Simulation summary

We ran r2SCAN+rVV10 on the band of the antisymmetric C-H stretch of CH3 bonded to N (the highest in wavenumber of 3 such; 2 modes per cell) at the reacting site after the step Ta(NMe2)5 → Ta(NMe2)4* + NMe2* on bare Ru(0001) (1.0 nm² cell) (remark: not checked against measurements; the product may have lower forms) and found that its infrared band strength per cell for out-of-plane polarisation is 2.6 km/mol.
When a surface O atom (bonded to H and 2 Ga; level with the adsorbate-free surface's top heavy atom) beside reacted HBr (split into Br (on Ga) and H (on O)) on pristine β-Ga$_{2}$O$_{3}$(010) (coverage 0.73 per nm²) is calculated with HSE06 ΔSCF on r2SCAN+rVV10 geometries (remark: its lab check passed, but had no case like this; the surface is metastable, as it has a lower form; other products may be lower), the O 1s binding energy (referenced to the vacuum level of the adsorbate-free surface, calibrated to one measured line) is 538.61 eV and the binding energy offset of the oxygen 1s photoemission peak from the substrate's own peak is 2.32 eV.
We ran r2SCAN+rVV10 on Zn-Zr co-doped wurtzite AlN with 8.33% Zn and 8.33% Zr on the cation sites ((0001) film at +2% biaxial strain, one quasi-random Al40Zn4Zr4N48 cell, lowest unconstrained path found for polarization reversal in 48 formula units) (remark: not checked against measurements) and found that its energy barrier to polarisation reversal, ΔE$_{b}$ is 74.4 meV per formula unit.
When the gas-phase dissociative ionization e⁻ + HfCl2(NMe2)2 → HfCl2(NMe2) + NMe2⁺ (rearranged) + 2 e⁻ is calculated with r2SCAN-D4//ωB97X-D3(BJ) (remark: not checked against measurements), the thermochemical threshold at 0 K is 9.92 eV.
We ran G0W0@ωB97X-D3(BJ)//ωB97X-D3(BJ) on gaseous GeMe3(vinyl) (name: trimethyl(vinyl)germane) and found that its ionization energy of occupied level 1, counted from the highest, degenerate levels grouped is 9.8 eV, its ionization energy of occupied level 2, counted from the highest, degenerate levels grouped is 10.5 eV, its ionization energy of occupied level 3, counted from the highest, degenerate levels grouped is 10.9 eV, its ionization energy of occupied level 4, counted from the highest, degenerate levels grouped is 13.7 eV, its ionization energy of occupied level 5, counted from the highest, degenerate levels grouped is 13.8 eV and its ionization energy of occupied level 6, counted from the highest, degenerate levels grouped is 14.2 eV.
When In-site-doped InP (F-43m) with 6.1×10²⁰ Ga atoms per cm³ (3.12% of that sublattice) (periodic array of neutral dopants, at the undoped r2SCAN+rVV10 lattice, no spin-orbit coupling) is calculated with TASK on r2SCAN geometries (remark: not checked against measurements), the electron–dopant scattering potential (rms matrix element × cell volume) for states 0.93 Å⁻¹ apart and 0.90 eV from the band edge is 71 eV Å³.
We ran RPBE//rev-vdW-DF2 on the breakup of surface-bound IrH(CO)$_{4}$ into adsorbed IrH(CO)$_{3}$ and CO fragments on the (111) face of iridium already carrying 5.8 NH per square nanometer (1.03 nm² cell) (remark: the layer rearranges into a higher form than its reference, and a lower one may exist; an adsorbed state may be short-lived; an earlier saddle may be higher; the top lies below the separated reactants or products) and found that its energy barrier for the surface reaction from the adsorbed initial state is -0.07 eV.
When the exchange reaction MoH$_{2}$(O)Cl$_{2}$(g) + AlH$_{3}$(g) → MoH$_{3}$(O)Cl(g) + AlH$_{2}$Cl(g) is calculated with ωB97X-D3(BJ), the first reactant's reacting Mo–Cl bond length is 2.27 Å, the first-reactant Mayer bond order for the Mo–Cl bond that undergoes reaction is 1.02, the Hirshfeld atomic charge on molybdenum in reactant 1 is 0.71 e, the length of the reacting Al–H bond in the second reactant is 1.59 Å, the second-reactant Mayer bond order for the Al–H bond that undergoes reaction is 0.95 and the q(Al) (Hirshfeld, second reactant) is 0.49 e.
When a substrate-free layer, 0.59 nm thick, parallel to the (101) plane of MoSi$_{2}$ (#139) (6 atomic layers, both faces Si-terminated and cut 0.99 Å above the next Mo layer, with 7.4 N atoms/nm² adsorbed in an ordered layer on the top face) is calculated with r2SCAN (remark: partly reconstructed from the ideal cut; magnetic here, unlike the bulk, perhaps spuriously), the adsorbate height h_N measured from the film's topmost atom is 0.38 Å, the smallest N adatom–Si nearest-neighbour separation is 1.78 Å and the smallest N adatom–Mo nearest-neighbour separation is 2.08 Å.
We ran PBEsol on r2SCAN geometries on an Mn atom inserted into amorphous HfSiO$_{4}$ (mean over cells' lowest sites) (remark: not checked against measurements; a learned potential made the glass; charge or spin leaves the guest in some cells; inside a band) and found that its (3+/4+) transition level above the valence band is -0.37 eV.
We ran PBEsol on adsorbed P* on the (111) facet of Cu (#225) (unreconstructed, with the B step (close-packed, with a triangular microfacet), on the vicinal (332) surface with terraces 11.7 Å wide, one P per 7.6 Å of step, with P at the step, in an fcc hollow, bonded to 1 Cu of the terrace and 2 Cu of the step's edge) (remark: not checked against measurements; on a coarse k-mesh; may be a saddle) and found that its relative energy (lowest-energy step site set to zero) is 0.81 eV.
When an O atom (neighbours Ga at 1.88 Å (which has 4 O), Ga at 1.91 Å (4 O), Zn at 1.93 Å (3 O); 2.98 Å from the defect) at an O vacancy (charge +2; the missing O was bonded to 2 Ga and 1 Zn; nearest metals Zn at 2.6 Å, Zn at 3.0 Å, Ga at 3.1 Å, Ga at 3.2 Å and Ga at 3.6 Å) in Ga-Zn-O in the amorphous phase (Ga:Zn at. ratio 2:1) is calculated with LAK with a full core hole on r2SCAN geometries (remark: such values missed their lab check; a learned potential made the glass), the O K-edge NEXAFS onset shift referenced to the same atom without the defect is 0.32 eV and the O K-edge absorption centroid shift relative to the same atom without the defect is -0.03 eV.
When trisilylamine adsorbed on α-cristobalite SiO2(101) with 4.9 Si-CH3 per nm² (coverage 0.61 per nm², intact) is calculated with r2SCAN+rVV10, the minimum nonbonded Si(ads)···H(surf) distance is 2.96 Å.
When C on O's site next to F on O's site in α-Al2O3 (R-3c) (charge 0, spin 1/2, about C1 symmetry, nucleus: C with 4 Al at 1.90 to 1.97 Å, part of the defect and with the most spin) is calculated with r2SCAN on HSE06 geometries (remark: in a test radical the isotropic part was over 25% off the all-electron value), the A$_{iso}$(¹³C) is 84.4 MHz and the dipolar part of the ¹³C hyperfine interaction, (A∥ − A$_{iso}$)/2 is 66.3 MHz.
When the third transition state in the aqueous cleavage of the Zn-O bond of Zn(OH)(H2O)2-OGa(OH)2(H2O) (a cluster model of an oxide of In, Ga, Zn or Sn, such as IGZO or ITO) by oxalic acid (3 further explicit waters, etchant at 1 mol/L, a path on which the metal first binds the new group; at this point: Zn-O breaks) is calculated with B3LYP-D4/C-PCM, the Zn–O distance to the leaving group is 2.750 Å and the imaginary-mode frequency ν$_{i}$ (magnitude) is 89 cm-1.
We ran ωB97X-D3(BJ) on the product complex of the gas-phase ligand exchange Ru(C2H5)Cp(CO)2 + TiCl4 → RuCpCl(CO)2 + Ti(C2H5)Cl3 (singlet) and found that its ΔS(298 K, 1 bar) relative to separated reactants is -161.6 J/(mol K) and its Hirshfeld fragment charge (first reactant) is 0.34 e.
When gaseous Ir(CH3N(CH3)NH)(cod) (cod: 1,5-cyclooctadiene) is calculated with ωB97X-D3(BJ), the dipole moment is 2.92 D.
When the reaction NH2* + H2S → SH* + NH3 (surface group's replacement) on amorphous Si3N4 with 4.3 NH2 and 4.3 NH per nm² (1.16 nm² cell) is calculated with r2SCAN+rVV10 (remark: not checked against measurements; its edge-sharing tetrahedra may be unusually reactive; one patch of a glass that a learned potential made; the by-product is still bonded), the reaction energy from isolated reactants to adsorbed products (before desorption) is 0.24 eV.
We ran r2SCAN with semicore states on an O atom (bonded to 4 In at 2.10 to 2.28 Å) in amorphous-phase In$_{2}$O$_{3}$ (defect-free, quenched sample 6) (remark: such values missed their lab check; a learned potential made the glass) and found that its ¹⁷O C_Q is -2.47 MHz.
We ran r2SCAN+rVV10 on a tetragonal P42/nmc Hf$_{0.5}$Zr$_{0.5}$O$_{2}$ (100) film sandwiched between Rh(110) electrodes under short-circuit conditions (8 cation planes thick, ordered alloy, clamped to the polar phase's lattice, pseudocubic indices, fourfold axis in the plane along the polar phase's long axis, fcc Rh strained to fit the film, abrupt single-domain model) (remark: not checked against measurements; the film didn't stay uniform, so its phase and any polarization are only the starting ones) and found that its energy difference ΔE with respect to the equivalent polar-film capacitor is 71 meV per formula unit.
When AlH(CH$_{3}$)$_{2}$ on Al/Rh-terminated RhAl(110) with 3.0 preadsorbed CH$_{2}$CHCH$_{2}$ per nm² (1.01 nm² cell) is calculated with r2SCAN+rVV10//rev-vdW-DF2 (remark: the same calculation in rev-vdW-DF2 missed its lab check on clean surfaces; a bond is so stretched that an adsorbate may be little more than its pieces), the ΔE$_{ads}$ relative to the clean surface (positive = weaker adsorption) is -0.04 eV.
We ran ωB97M-V/C-PCM//B3LYP-D4 on the aqueous reaction H2O2 + Si(OSiH3)4 → Si(OOH)(OSiH3)3 + SiH3(OH) (undissociated molecules at 1 mol/L in pure water, no explicit solvent) (remark: checked against only a few measurements) and found that its Δ$_{r}$G(25 °C) is 32.2 kJ mol⁻¹.
When an O atom (neighbours Zn at 2.02 Å (which has 4 O), Zn at 2.02 Å (4 O), In at 2.08 Å (5 O), In at 2.10 Å (5 O); 2.67 Å from the defect) at an O vacancy (charge +2; the missing O was bonded to 4 In; nearest metals In at 2.0 Å, In at 2.3 Å, In at 2.4 Å, In at 2.4 Å and Ga at 3.3 Å) in amorphous oxide with a metal composition of In:Ga:Zn = 3:1:2 (1 eV broadening, energy scale calibrated to ZnO's measured peak) is calculated with r2SCAN with a full core hole (remark: not checked against measurements; a learned potential made the glass; includes a lasting rearrangement of the glass), the O K-edge XANES peak height (absolute cross section, peak 1 of 5) is 0.31 Mb, the O K-edge XANES peak height (absolute cross section, 2nd of 5 peaks) is 0.84 Mb, the maximum cross-section of the 3rd of 5 peaks in the O K-edge absorption spectrum is 0.85 Mb, the O K-edge absorption cross section at the 4th of 5 peaks is 0.85 Mb and the O K-edge absorption cross section at the 5th of 5 peaks is 0.53 Mb.
When the recoil ejection of ZrF from the surface of fluorinated monoclinic ZrO2(-111), with 18.0 F per nm² (kick along the outward normal to the group ZrF as a whole, which has 3 Zr-O and 4 Zr-F bonds to the surface and whose Zr lies 1.80 Å below the highest atom, 1.33 nm² cell at 0 K) is calculated with r2SCAN, the mean partial charge from Bader analysis on the oxygen attached to it before momentum transfer is -1.29 e.
We ran ωB97M-V/SMD//B3LYP-D4 on the HfO$_{2}$ model cluster Hf(OH)F$_{2}$-OHf(OH)$_{3}$ at the second transition state of its hafnium–oxygen bond scission by H$_{3}$PO$_{4}$ in aqueous medium (3 further explicit waters, etchant at 1 mol/L, a path on which the metal first binds the new group; at this point: H transfer) and found that its Hf(central)–O(leaving) Wiberg index is 0.32, its IAO charge on the central Hf atom is 1.90 e and its IAO partial charge of the leaving oxygen atom is -0.73 e.
When a Cd dopant on a Ga site neighboring a F dopant on a N site (CdGa–FN) in GaN (charge 0, spin 1/2, about C1 symmetry, nucleus: N with 4 Ga at 1.93 to 1.95 Å, 1.94 Å from the atom with the most spin, the lower in isotropic coupling's size of 2 such) is calculated with r2SCAN on HSE06 geometries (remark: this charge is never the stable one), the ¹⁴N nuclear quadrupole coupling constant is -0.22 MHz and the net unpaired spin inside the atomic Voronoi polyhedron is 0.070 electrons.
When a La dopant on a Zr site neighboring a Sc dopant on a Hf site (LaZr–ScHf) in ordered Hf$_{0.5}$Zr$_{0.5}$O$_{2}$ (#7) (polar orthorhombic phase, Hf and Zr in alternate (001) planes, charge 0, atom: Zr with 8 O at 2.00 to 2.47 Å, 3.7 Å from the defect) is calculated with r2SCAN, the net Bader charge on Zr in the ground state is 2.65 e and the Zr Bader charge variation ΔQ with respect to the perfect lattice is -0.02 e.
We ran ωB97M-V/SMD//B3LYP-D4 on the third intermediate in the aqueous oxidation of the Si-H bond of SiF3-H by H2O2 with F⁻ (3 further explicit waters, etchant at 1 mol/L, its parts already together, multistep oxidation; at this point: adduct) and found that its Si(central)–H(leaving) Wiberg index is 0.83, its IAO charge on the central Si atom is 1.75 e, its IAO partial charge of the leaving hydrogen atom is -0.25 e and its bond order (Wiberg) of the new Si–O linkage is 0.63.
When a C atom (bonded to 3 H and C; one of 4 alike) of intact adsorbed Si(OEt)4 on bare (111)-oriented aluminum surface (coverage 0.91 per nm²) is calculated with PBEsol ΔSCF on r2SCAN+rVV10 geometries (remark: not checked against measurements; the hole is probably overscreened in this small cell; a charge-transfer final state, so the main line may lie higher), the core-level C 1s binding-energy shift (relative to C bonded to 3 H and C in gaseous Si(OEt)4, after adding the adsorbate-free surface's work function) is -0.02 eV.
We ran LDA on r2SCAN+rVV10 geometries on a short-circuited Cu(111)/wurtzite ZnO(0001)/Cu(111) capacitor (8 cation planes thick, fcc Cu strained to fit the film, abrupt single-domain model) (remark: the same calculation in r2SCAN+rVV10 missed its lab check; sensitive to the k-mesh; a band edge is near the Fermi level in r2SCAN+rVV10, so carriers may spill into the film; includes any change in the interface's bonding) and found that its Φ$_{n}$(P away from electrode) − Φ$_{n}$(P toward electrode) is -0.40 eV.
When a Pt interstitial defect (Pt$_{\mathrm{i}}$) in Pd$_{2}$Si (#189) is calculated with optB86b-vdW on r2SCAN geometries (remark: not checked against measurements; it pushes an atom of Pd off its site), the dissolution energy of Pt, referenced to bulk Pt is 0.33 eV.
We ran r2SCAN+rVV10//rev-vdW-DF2 on the reaction Ti(CH3)2Cp2(g) + 3/4 N2H4(g) → TiN(s) + 2 CpH(g) + 1/12 N2(g) + 2 CH3(g) + 1/3 NH3(g) (remark: this method missed its lab check, putting depositions too far uphill) and found that its reaction energy (electronic) is 1.03 eV, its Gibbs reaction energy at 200 °C, all gases at 1 bar each is -1.33 eV, its Gibbs reaction energy at 300 °C, all gases at 1 bar each is -1.75 eV and its Gibbs reaction energy at 400 °C, all gases at 1 bar each is -2.16 eV.